First-principles data

We ran r2SCAN+rVV10 on the F3 O2 Re1 (001) surface [No. 14] (O termination above O and F, from the bulk band edges) and found that its VBM depth below vacuum is 9.38 eV. When As_Ta in B-Ta2O5 [No. 15] is calculated with r2SCAN with HSE06 band edges, the emission FWHM at 300 K for hole capture in charge state -2 is 0.64 eV.